DFT results

compound & system & theory & remark & Nb incorporation energy from monoclinic NbON with monoclinic ZrO$_{2}$ formed [eV per Nb] \\
\hline
a free-standing (001) film of 6 cation layers cut from monoclinic (P21/c) ZrO2 & 2×1 cell, bare, doped with 1 Nb for Zr and 1 N for O per 54 Å² cell, dopants in the second cation layer & one-shot HSE06 on r²SCAN+rVV10 orbitals and geometries & not checked against measurements & 0.323 \\